Crystal & Space group & System & Method & Remark & Cd impurity formation energy in the Al-rich limit, referenced to bulk Cd [eV] & Cd impurity formation energy in the Sc-rich limit, referenced to bulk Cd [eV] \\
\hline
Al3Sc & Pm-3m & Cd on Sc's site, rich limits set by the pure elements or spontaneous vacancies, ignoring other compounds & r2SCAN & not checked against measurements & 1.55 & 3.51 \\